Crystal	Space group	Functional	Result
NaVI₄	No. 2	r2SCAN+U+rVV10	μ_V 2.07 μB
RbGeVSe₃	No. 11	r2SCAN+rVV10	μ_V 1.86 μB
InPuF₆	No. 225	r2SCAN meta-GGA	μ_Pu 4.39 μB
In₂VCl₅	No. 44	r2SCAN+U+rVV10	μ_V 1.65 μB
RbPb₂NpI₈	No. 10	r2SCAN+U	μ_Np 3.87 μB
TiVW4	C2/m	r2SCAN meta-GGA	μ_Ti 0.17 μB; μ_V 0.39 μB
LaYCo₄P₄	No. 123	r2SCAN meta-GGA	μ_Co 0.83 μB
GdNi₄Si	No. 65	r2SCAN meta-GGA	μ_Gd 7.02 μB
MnNi₂Ir	No. 123	r2SCAN meta-GGA	μ_Mn 3.44 μB; μ_Ni 0.57 μB; μ_Ir 0.22 μB
barium hexafluoridorhodate(IV) (BaRhF₆)	No. 148	r2SCAN meta-GGA	μ_Rh 0.58 μB; μ_F 0.04 μB
MnTi₃V₂(PO₄)₆	No. 146	r2SCAN+U	μ_Mn -4.13 μB
Tl₃Np₂ZrS₆	No. 12	r2SCAN+rVV10	μ_Np 3.65 μB; μ_Zr 0.36 μB